Simulation summary

IrPd2NiGe2(100) [No. 129], 3.7 Å thick film | PBE | vacuum work function: 4.88 eV
OsGa3(001) [No. 136], 16.9 Å thick film | vdW-DF2 | vacuum work function: 4.66 eV
InC [P63/mmc], (0001) surface, 7.5 Å film | revPBE+D3(BJ) | vacuum work function: 4.29 eV
Ru2CoSn [Fm-3m], (110) surface, 6.5 Å film | PBE | vacuum work function: 4.56 eV
fluorite-type CoSi2(110) [No. 225], 9.4 Å thick film | LDA | vacuum work function: 5.11 eV; vs experiment: CoSi2 (Fm-3m): work function = 4.4 eV
LaNiBN(001) [No. 129], 22.4 Å thick film | RPBE | vacuum work function: 2.01 eV
Ta2CSe(010) [No. 44], 6.4 Å thick film | LDA | vacuum work function: 4.99 eV
O3-KCrS2(11-20), 3.6 Å thick film | LDA | vacuum work function: 3.30 eV
BaMg2Tl(110) [No. 225], 10.8 Å thick film | r2SCAN | vacuum work function: 2.32 eV
Cu2MnSn(001) [No. 63], 6.5 Å thick film | WC | vacuum work function: 4.38 eV
Pt2GeSi(001) [No. 4], 10.9 Å thick film | r2SCAN+D3(BJ)-ATM+SOC | vacuum work function: 4.65 eV
alpha-TiBr3, isolated sheet, 2L | optB88-vdW | vacuum work function: 5.12 eV
Na2LiNi3O6(001) [No. 2], 12.4 Å thick film | PBE | vacuum work function: 3.26 eV
PtCu4(001) [No. 71], 19.7 Å thick film | r2SCAN | vacuum work function: 4.38 eV
CoNiB2(010) [No. 38], 8.6 Å thick film | PBE | vacuum work function: 4.87 eV
trigonal Te [P3121], (0001) surface, 7.9 Å film | HSE06 | vacuum work function: 5.15 eV; vs experiment: Te (P3121): work function = 5 eV (photoelectric)
Mn3Ir [P63/mmc], (0001) surface, 6.0 Å film | LDA (remark: doubtful) | vacuum work function: 5.05 eV
Hf2GeSi3 [C2], (100) surface, 4.4 Å film | PBE | vacuum work function: 4.11 eV
D022 VNi3(100), 5.2 Å thick film | r2SCAN | vacuum work function: 4.68 eV
FeCoNi(010) [No. 44], 3.5 Å thick film | LDA | vacuum work function: 5.11 eV
WMo2Si6(001) [No. 21], 19.9 Å thick film | PBE | vacuum work function: 4.19 eV
TiSnSe4 [P2/m], sheet, 1 layer | LDA | vacuum work function: 5.91 eV
CoAs2 [P21/c], (001) surface, 8.0 Å film | PBE | vacuum work function: 4.68 eV
MnFe2Co(110) [No. 99], 7.9 Å thick film | RPBE | vacuum work function: 4.61 eV